{"formula": "ordered Sr0.25Ca0.75O", "sg": "No. 221", "case": "fluorine interstitial (F_{i})", "xc": "the study of a defect (r²SCAN, against HSE06's band edges)", "defect formation enthalpy at mid-gap EF under the growth conditions most favourable to the defect [eV]": 1.86, "interstitial formation energy at mid-gap (elemental reference) [eV]": -2.08}
{"formula": "As1 Li2 Na1 O4", "sg": "No. 31", "case": "(110)-oriented surface", "xc": "r2SCAN", "γ_surf [J/m²]": 0.51}
{"formula": "YCoGe", "sg": "Pnma", "xc": "r2SCAN", "ΔEf [eV per atom]": -0.63}
{"formula": "MAX-phase Sc2GaC", "xc": "r2SCAN", "bulk modulus [GPa]": 94}
{"formula": "Sr2PbO4", "sg": "Pbam", "xc": "r2SCAN", "crystal density [g/cm3]": 6.75, "signed distance to the hull of all other phases (positive above) [meV/atom]": -41, "E_coh [eV per atom]": 4.81}
{"formula": "Cs4 Hf1 Se4", "sg": "No. 121", "xc": "G0W0@r²SCAN (with r²SCAN's spin-orbit coupling added)", "computed smallest direct gap from G0W0 with spin-orbit coupling [eV]": 4.60, "computed energy of the minimum direct gap above Eg in G₀W₀ with SO coupling [eV]": 0.08}
{"formula": "Au1 Pb1 Pd1", "sg": "No. 63", "xc": "r2SCAN", "remark": "with spin-orbit coupling", "signed distance to the hull of all other phases (positive above) [meV/atom]": 47}
{"formula": "CaIn2O4", "sg": "Pnma", "case": "(001) surface", "xc": "r2SCAN", "γ_surf [J/m²]": 1.24}
{"formula": "Sc4 Te5", "sg": "No. 12", "case": "(31-2)-oriented surface", "xc": "r2SCAN", "work function φ [eV]": 3.76}
{"formula": "Ba8PbW16O51(TeO3)7", "sg": "Cm", "xc": "HSE06", "computed Eg (with SOC) [eV]": 2.87}
{"formula": "Ag1 Cu1 Pr2", "sg": "No. 123", "xc": "r2SCAN", "average volume per atom [Å³/atom]": 25.1}
{"formula": "Al1 Ga2 Ge5 Ti4", "sg": "No. 119", "xc": "r2SCAN", "average volume per atom [Å³/atom]": 15.9}